Simulation summary

crystal	theory	remark	hopping diffusion barrier in the easiest direction [eV]	barrier for exchange with a surface atom [eV]
single Cu adatom on Cu(100) with 25% of the surface-layer atoms replaced by Zn	r²SCAN+rVV10	not checked against measurements; the added element's arrangement is assumed	0.605	0.734